Calculated properties

Ge2BiGaTe5 [Cm] (on the lattice of Ge2BiSbTe5) was studied in LAK, where its calculated energy band gap equals 0.37 eV.
Within DFT (PBEsol), Zn₂SO [P4̄m2, no. 115] (remark: doubtful: the cell and its end members may not have kept one structure) is found to have an E_mix (ref. ZnS and ZnO, both F4̄3m) of 97.41 meV/atom.
Within BLYP, AlVO₄ [P2/c, no. 13] is found to have an E_f of -2.90 eV/atom.
CoAu2In2 [P3m1] was studied in PET-OMat-S (machine-learned potential), where its Voigt–Reuss–Hill shear modulus equals 22.09 GPa, its Young's modulus E in the Hill approximation equals 61.01 GPa, its stiffness matrix element C11 equals 113.3 GPa, its stiffness matrix element C12 equals 82.08 GPa, its stiffness matrix element C13 equals 58.07 GPa and its stiffness matrix element C33 equals 143.5 GPa.
Within rMS-RPBEl, FeCo₂NiB₂ [Fmm2, no. 42] is found to have a magnetic moment of 0.90 μB per atom.
Within r2SCAN meta-GGA, Zr₂TaNbGe₂ [Immm, no. 71] (+3% biaxial strain in the (001) plane, other dimensions held) is found to have a nearest-neighbor distance averaged over all atoms of 2.831 Å, a minimum distance from Nb to its nearest neighbors of 2.818 Å and a longest Nb bond length in the first coordination shell of 2.835 Å.
B20 CoSi [P2₁3, no. 198] (+1.5% uniaxial strain along [111]) was studied in GFN1-xTB (tight binding), where its lowest ω_opt(Γ) (< 0 if imaginary) equals 162.8 cm⁻¹.
Ca₃Sb₂S₄Te₂ [R3̄m, no. 166] was studied in HSE06 hybrid DFT (remark: doubtful: it includes the strain energy of another functional's geometry), where its E_f equals -1.32 eV/atom.
TaTiHfNb₃Si₄ [Pm, no. 6] was studied in r²SCAN+D3(BJ), where its E_f equals -0.83 eV/atom.
Within DFT (PBEsol), Li₂RaGeSe₄ [I4̄2m, no. 121] is found to have a total (electronic + ionic) dielectric constant of 9.8.
half-Heusler ZrRhSb (on the lattice of NbRhSb) was studied in HSE06 hybrid DFT, where its calculated energy band gap equals 1.66 eV.
Within DFT (PBEsol), PdAuIn2 [P-3m1] (+1.5% biaxial strain in the (0001) plane) is found to have a volume of 21.2 Å³/atom.
HfCu₄Ga [F4̄3m, no. 216] was studied in PBEsol+SOC, where its volume equals 13.4 Å³/atom.
CuAg2In [I4/mmm] was studied in r²SCAN+rVV10, where its near-Fermi-level density of states (DOS, window half-width ≈ 0.2 eV) equals 0.287 states/eV per atom and its average v_F equals 12.32 10⁵ m/s.
Within HSE06 hybrid DFT, CaCdAsH [P6₃mc, no. 186] (on the lattice of CaCdPH) is found to have a calculated energy band gap of 1.73 eV.
Within r2SCAN meta-GGA, ScTiP₂ [P4/mmm, no. 123] is found to have a ρ(300 K) of 33.9 μΩ-cm.
Mg₂Cd₃S₅ [Imm2, no. 44] was studied in r2SCAN meta-GGA, where its average electronic part of the relative permittivity equals 4.694 and its orientationally averaged refractive index in the long-wavelength limit equals 2.167.
Within r2SCAN meta-GGA, AgIrS₂ [R3̄m, no. 166] is found to have a calculated smallest valence-to-conduction band gap at the same k-point of 1.339 eV.
LaNiGe₃ [I4mm, no. 107] was studied in r2SCAN meta-GGA, where its volume equals 18.8 Å³/atom.
Within EAM (force field), Pt₇Ni [Fm3̄m, no. 225] is found to have a lowest ω_opt(Γ) (< 0 if imaginary) of 68.76 cm⁻¹.
Within PET-OMAD-S (machine-learned potential), PdSnS₂ [R3̄m, no. 166] is found to have an E_f of -0.37 eV/atom.
Within HSE03, AgPtPd₂ [P4/mmm, no. 123] is found to have a calculated energy band gap of 0.00 eV.
Within MACE-MPA-0 (machine-learned potential), ScPt2Zn [I4/mmm] (-2.25% uniaxial strain along [100], other dimensions held) is found to have a strain energy E_s of 5.775 meV/atom and a uniaxial stress σ (positive in tension) of -5.263 GPa.
WTlOBr₄ [C2/m, no. 12] was studied in DFT-LDA, where its near-Fermi-level density of states (DOS, window half-width ≈ 0.2 eV) equals 0.853 states/eV per atom.